Computed values

Compound & Theory & Remark & Spacing [Å] \\
\hline
Rh(001) on a MoO2(100) (tugarinovite structure) substrate & r2SCAN+rVV10 & - & 1.62 \\
Ta(110) on a PtSi(011) (MnP structure) substrate & r2SCAN+rVV10 & - & 1.82 \\
Pt(001) on CdF2(110) (fluorite structure) & r2SCAN+rVV10 & - & 2.38 \\
W(110) on an In2O3(01−12) (corundum structure) substrate & r2SCAN+rVV10 & the interface didn't stay intact & 1.21 \\
Ag(111) on a HfO2(111) (baddeleyite structure) substrate & r2SCAN+rVV10 & - & 2.21 \\
Au(001) on an In2O3(110) (bixbyite structure) substrate & r2SCAN+rVV10 & - & 2.24 \\
Pt3Sn(111) on BeO(10−10) (wurtzite structure) & r2SCAN+rVV10 & - & 2.48 \\
Os(0001) on a Sr-ended SrHfO3(010) (orthorhombic perovskite structure) substrate & r2SCAN+rVV10 & - & 2.39 \\
In(101) on an YVO4(100) (zircon structure) substrate & r2SCAN+rVV10 & - & 2.40 \\
Al(111) on an IrO2(101) (rutile structure) substrate & r2SCAN+rVV10 & - & 0.91 \\
Rh(001) on ThO2(110) (fluorite structure) & r2SCAN+rVV10 & - & 2.20 \\
CuPd(110) on a HfO2(111) (baddeleyite structure) substrate & r2SCAN+rVV10 & - & 1.71 \\
Al(111) on a BeO(11−20) (wurtzite structure) substrate & r2SCAN+rVV10 & - & 2.36 \\
In(101) on BaO-ended BaSnO3(001) (cubic perovskite structure) & r2SCAN+rVV10 & - & 2.77 \\
Ce(111) on a Mo2C(101) (ζ-Fe2N structure) substrate & r2SCAN+rVV10 & - & 2.02 \\
Pt(111) on a BeO(10−10) (wurtzite structure) substrate & r2SCAN+rVV10 & - & 2.32 \\